## Al_Zn near the a-HfO2/a-InGaZn4O7 interface, 2.3 Å into the amorphous InGaZn4O7 from interface 1
HSE06 results
remark: one site in one model; shallow levels aren't counted
thermodynamically stable charge state for all Fermi levels in the gap of amorphous InGaZn4O7: 1 e

## missing O atom near the interface of amorphous Al2O3 with amorphous InGaZn4O7, 3.0 Å into the amorphous Al2O3 from interface 2, at a site bonded to 3 Al
HISS results
remark: one site in one model; shallow levels aren't counted; includes a wider rearrangement of the stack; a lower structure may be missing
thermodynamically stable charge state for all Fermi levels in the gap of amorphous InGaZn4O7: 2 e